Calculated properties

| formula | symmetry | method | remark | formation energy referenced to the P-31m phases of GaSiO3 and AlSiO3 [meV/atom] |
|---|---|---|---|---|
| AlGaSi2O6 | P31m | PBEsol+D3(BJ) | doubtful: it includes the strain energy of another functional's geometry | -18.30 |